{"formula": "SF₄⁺ + F + 2e⁻ channel in electron ionization of gaseous SF₅", "xc": "CCSD(T)//ωB97X-D3(BJ)", "remark": "not checked against measurements", "thermochemical threshold at 0 K [eV]": 13.39}
{"formula": "MoF₃Cl₂⁺ + F + 2e⁻ channel in electron ionization of gaseous MoF₄Cl₂", "xc": "r²SCAN-D4//ωB97X-D3(BJ)", "remark": "not checked against measurements", "thermochemical threshold at 0 K [eV]": 12.90}
{"formula": "gas-phase dissociative electron attachment e⁻ + MoO2(Me-amd) → MoO(Me-amd) + O⁻", "case": "Me-amd: N,N'-dimethylacetamidinato", "xc": "ωB97M-V//ωB97X-D3(BJ)", "remark": "not checked against measurements", "thermochemical threshold at 0 K [eV]": 5.27}
{"formula": "the gas-phase dissociative electron attachment e⁻ + MoH(CO)3 → Mo(CO)3⁻ + H", "xc": "B2GP-PLYP-D3(BJ)//ωB97X-D3(BJ)", "remark": "not checked against measurements", "thermochemical threshold at 0 K [eV]": 0.17}
{"formula": "gas-phase dissociative electron attachment e⁻ + ZnH(tBu) → Zn(tBu)⁻ + H", "xc": "CCSD(T)//ωB97X-D3(BJ)", "remark": "not checked against measurements", "thermochemical threshold at 0 K [eV]": 2.30}
{"formula": "the gas-phase dissociative ionization e⁻ + Ti(NEtMe) → Ti⁺ + NEtMe + 2 e⁻", "xc": "ωB97M-V//ωB97X-D3(BJ)", "remark": "not checked against measurements; unsure, as CCSD(T) disagrees; a ground state's spin is unsure", "thermochemical threshold at 0 K [eV]": 9.26}
{"formula": "reaction SiF₃(OSiH₃)(g) + e⁻ → SiF₃⁻(g) + SiH₃O(g)", "xc": "PBE0-D3(BJ)//ωB97X-D3(BJ)", "remark": "not checked against measurements", "thermochemical threshold at 0 K [eV]": 3.61}
{"formula": "gas-phase dissociative ionization e⁻ + WOCl4(SMe2) → WCl4(SMe2) + O⁺ + 2 e⁻", "xc": "r²SCAN-D4//ωB97X-D3(BJ)", "remark": "not checked against measurements", "thermochemical threshold at 0 K [eV]": 19.68}
{"formula": "F atom elimination from gaseous CF₃CF=CH₂ upon electron capture to leave the CH₂CFCF₂⁻ anion", "case": "parent molecule: 2,3,3,3-tetrafluoropropene", "xc": "CCSD(T)//ωB97X-D3(BJ)", "remark": "not checked against measurements", "thermochemical threshold at 0 K [eV]": 3.86}
{"formula": "gas-phase dissociative ionization e⁻ + AlCl3(NMe3) → AlCl2(NMe3) + Cl⁺ + 2 e⁻", "xc": "B2GP-PLYP-D3(BJ)//ωB97X-D3(BJ)", "remark": "not checked against measurements", "thermochemical threshold at 0 K [eV]": 18.27}
{"formula": "gas-phase dissociative ionization e⁻ + Co(CO)2(NO)(CNMe) → Co(CO)(NO)(CNMe) + CO⁺ + 2 e⁻", "case": "CNMe: methyl isocyanide", "xc": "ωB97M-V//ωB97X-D3(BJ)", "remark": "not checked against measurements; spin-contaminated", "thermochemical threshold at 0 K [eV]": 15.36}
{"formula": "electron-induced dipolar dissociation of gaseous CH₂OH into H⁻ and HCHO⁺", "case": "parent molecule: hydroxymethyl radical", "xc": "CCSD(T)//ωB97X-D3(BJ)", "remark": "not checked against measurements", "thermochemical threshold at 0 K [eV]": 11.34}
{"formula": "the gas-phase dissociative electron attachment e⁻ + Si(nPr)Cl2 → Si(nPr)Cl + Cl⁻", "xc": "ωB97M-V//ωB97X-D3(BJ)", "remark": "not checked against measurements", "thermochemical threshold at 0 K [eV]": -0.30}
{"formula": "gas-phase dissociative ionization e⁻ + MgHEt → MgH⁺ + C2H5 + 2 e⁻", "xc": "CCSD(T)//ωB97X-D3(BJ)", "remark": "not checked against measurements", "thermochemical threshold at 0 K [eV]": 9.36}
{"formula": "gas-phase electron-impact dissociative ionization PO₂H + e⁻ → O⁺ + P(O)H + 2e⁻", "xc": "PBE0-D3(BJ)//ωB97X-D3(BJ)", "remark": "not checked against measurements", "thermochemical threshold at 0 K [eV]": 19.60}
{"formula": "gas-phase dissociative ionization e⁻ + TiCpH3 → TiH3⁺ (rearranged) + Cp + 2 e⁻", "xc": "ωB97M-V//ωB97X-D3(BJ)", "remark": "not checked against measurements; unsure, as CCSD(T) disagrees", "thermochemical threshold at 0 K [eV]": 10.87}
{"formula": "the gas-phase ion-pair formation e⁻ + Li(O2CH) → Li⁺ + O2CH⁻ + e⁻", "xc": "r²SCAN-D4//ωB97X-D3(BJ)", "remark": "not checked against measurements", "thermochemical threshold at 0 K [eV]": 7.15}
{"formula": "dissociative electron capture by gaseous SiHCl₃ to give SiCl₃ + H⁻", "xc": "ωB97M-V//ωB97X-D3(BJ)", "remark": "not checked against measurements", "thermochemical threshold at 0 K [eV]": 3.16}
{"formula": "the gas-phase dissociative ionization e⁻ + CFClBr2 → CClBr2⁺ + F + 2 e⁻", "xc": "r²SCAN-D4//ωB97X-D3(BJ)", "thermochemical threshold at 0 K [eV]": 12.19}
{"formula": "gas-phase dissociative ionization e⁻ + NMe2 → MeN=CH2⁺ + H + 2 e⁻", "case": "parent molecule: dimethylaminyl radical", "xc": "CCSD(T)//ωB97X-D3(BJ)", "remark": "not checked against measurements", "thermochemical threshold at 0 K [eV]": 10.49}
{"formula": "gas-phase dissociative ionization e⁻ + Si(vinyl)F2 → Si(vinyl)F⁺ + F + 2 e⁻", "xc": "PBE0-D3(BJ)//ωB97X-D3(BJ)", "remark": "not checked against measurements", "thermochemical threshold at 0 K [eV]": 13.62}
{"formula": "gas-phase dissociative electron attachment e⁻ + InMe2(NEt2) → InMe2 + NEt2⁻", "xc": "PBE0-D3(BJ)//ωB97X-D3(BJ)", "remark": "not checked against measurements", "thermochemical threshold at 0 K [eV]": 1.92}
{"formula": "electron-induced dipolar dissociation of gaseous SiOCl(OH) into O⁻ and SiCl(OH)⁺", "xc": "B2GP-PLYP-D3(BJ)//ωB97X-D3(BJ)", "remark": "not checked against measurements", "thermochemical threshold at 0 K [eV]": 13.47}
{"formula": "gas-phase ion-pair formation e⁻ + Htriaz → (CH3)2CHNN⁻ (as loosely held pieces) + NHiPr⁺ (rearranged) + e⁻", "case": "parent molecule: 1,3-diisopropyltriazene", "xc": "PBE0-D3(BJ)//ωB97X-D3(BJ)", "remark": "not checked against measurements", "thermochemical threshold at 0 K [eV]": 6.38}
{"formula": "gas-phase reaction e + RuI(CO)₄ → CO⁺ + RuI(CO)₃ + 2e", "xc": "ωB97M-V//ωB97X-D3(BJ)", "remark": "not checked against measurements", "thermochemical threshold at 0 K [eV]": 15.19}
{"formula": "the gas-phase dissociative electron attachment e⁻ + SnI4 → SnI3 + I⁻", "xc": "CCSD(T)//ωB97X-D3(BJ)", "remark": "not checked against measurements", "thermochemical threshold at 0 K [eV]": -0.69}
{"formula": "reaction CuCl(NH₂)(g) + e⁻ → CuCl⁻(g) + NH₂(g)", "xc": "r²SCAN-D4//ωB97X-D3(BJ)", "remark": "not checked against measurements; the double hybrid and the other functionals disagree", "thermochemical threshold at 0 K [eV]": 1.25}
{"formula": "the gas-phase dissociative ionization e⁻ + GaMe(nPr) → GaMe⁺ + nPr + 2 e⁻", "xc": "ωB97M-V//ωB97X-D3(BJ)", "remark": "not checked against measurements", "thermochemical threshold at 0 K [eV]": 8.99}
{"formula": "reaction FeH(CO)₂(g) + e⁻ → FeH(CO)⁻(g) + CO(g)", "xc": "r²SCAN-D4//ωB97X-D3(BJ)", "remark": "not checked against measurements; a ground state's spin is unsure", "thermochemical threshold at 0 K [eV]": 0.07}
{"formula": "the gas-phase dissociative electron attachment e⁻ + SiF2Cl → SiFCl⁻ + F", "xc": "r²SCAN-D4//ωB97X-D3(BJ)", "remark": "not checked against measurements", "thermochemical threshold at 0 K [eV]": 3.91}
{"formula": "gas-phase dissociative ionization e⁻ + GeMe2(vinyl) → GeMe2⁺ + C2H3 + 2 e⁻", "xc": "ωB97M-V//ωB97X-D3(BJ)", "remark": "not checked against measurements", "thermochemical threshold at 0 K [eV]": 10.24}
{"formula": "gas-phase dissociative ionization e⁻ + Mg(EtCp) → Mg + EtCp⁺ + 2 e⁻", "xc": "CCSD(T)//ωB97X-D3(BJ)", "remark": "not checked against measurements; a ground state's spin is unsure", "thermochemical threshold at 0 K [eV]": 9.92}